Simulation summary

compound & system & theory & remark & W 4f7/2 core-level binding energy (CLBE, Fermi-level reference, aligned to one measured peak) [eV] & tungsten 4f7/2 core-electron binding energy shift (ΔCEBE) from the same level in the substrate [eV] \\
\hline
adsorbate-free W(110) & surface W atom (bonded to 10 W, and to S of the adsorbate; level with the adsorbate-free surface's top heavy atom; one of 3 alike) beside reacted SF4 (split into S (on W) and 4 × F (on W)), adsorbed at an areal density of 0.88/nm² & PBEsol ΔSCF on r2SCAN+rVV10 geometries & its lab check passed, but had no case like this; other products may be lower & 31.28 & -0.11 \\